DFT results

otherwise hydrogen-terminated Ge(001) 2x1 surface, reaction Sb(CH3)3(g) → Sb(CH3)2* + CH3* (dissociative adsorption) at the two atoms of one dimer (bare Ge and bare Ge), 2.56 nm² surface cell
functional: transition-state theory on r²SCAN+rVV10
remark: this method missed its lab check on barriers; one fragment hasn't reached its own site
log10 r (r in s⁻¹ per free site), from the gas phase at 1 Torr and 300 °C: -1.5
log10 r (r in s⁻¹ per free site), from the gas phase at 1 Torr and 400 °C: -1.2
log10 r (r in s⁻¹ per free site), from the gas phase at 1 Torr and 500 °C: -0.9
log10 of the surface reaction rate constant in s⁻¹, starting from the adsorbed state, at 300 °C: -1.3
log10 of the surface reaction rate constant in s⁻¹, starting from the adsorbed state, at 400 °C: 0.8
log10 of the surface reaction rate constant in s⁻¹, starting from the adsorbed state, at 500 °C: 2.3

α-cristobalite SiO2 (101) slab, NH2 coverage 4.9 nm⁻², etch step (*O)2SiF2 + HF(g) → (*O)SiF3 + *OH (HF breaking the Si-O back bond, with a neighbouring group of the surface as the proton's relay; once the site has reacted with 1 HF), 1.63 nm² surface cell
functional: transition-state theory on rev-vdW-DF2//r²SCAN+rVV10
remark: r2SCAN+rVV10 missed its lab check on barriers; the surface is metastable, as it has a lower form
log₁₀ of the barrier-crossing rate (s⁻¹ per free site) from the gas phase at 25 °C and 1 Torr: 1.1
log₁₀ of the barrier-crossing rate (s⁻¹ per free site) from the gas phase at 250 °C and 1 Torr: 1.3
log₁₀ of the barrier-crossing rate (s⁻¹ per free site) from the gas phase at 600 °C and 1 Torr: 1.5
log10 k (k in s⁻¹, reaction from the adsorbed state, 25 °C): 1.2
log10 k (k in s⁻¹, reaction from the adsorbed state, 250 °C): 5.6
log10 k (k in s⁻¹, reaction from the adsorbed state, 600 °C): 8.0

(110) surface of silicon with every outermost atom terminated by a single fluorine atom, etch step (*Si)(*SiF)2SiF + H2O(g) → (*Si)(*SiF)2Si(OH) + HF(g) (H2O replacing F), 1.25 nm² surface cell
functional: transition-state theory on RPBE//r²SCAN+rVV10
remark: r2SCAN+rVV10 missed its lab check on barriers
log₁₀ of the barrier-crossing rate (s⁻¹ per free site) from the gas phase at 25 °C and 1 Torr: -22.6
log₁₀ of the barrier-crossing rate (s⁻¹ per free site) from the gas phase at 250 °C and 1 Torr: -12.2
log₁₀ of the barrier-crossing rate (s⁻¹ per free site) from the gas phase at 600 °C and 1 Torr: -6.6